Calculated properties

Formula & Method & Hole barrier from BaO$_2$ into SiS$_2$ [eV] & Electron barrier from SiS$_2$ into BaO$_2$ [eV] \\
\hline
barium peroxide (001)/silicon disulfide (010) interface & r2SCAN+rVV10 with HSE06 band edges & 1.30 & 1.28 \\